Calculated properties

| formula | system | functional | remark | adsorption energy before reaction (negative if bound) [eV] | reaction energy (from the separated reactants to the product) [eV] |
|---|---|---|---|---|---|
| otherwise H-covered Si(001)-2×1 with rebonded SB steps | reaction SiCl4(g) → SiCl3* + Cl* (dissociative adsorption) at two neighbouring rebonded atoms at a step's foot (bare Si and bare Si), 4.73 nm² cell | r2SCAN+rVV10 | not checked against measurements | -0.39 | -2.70 |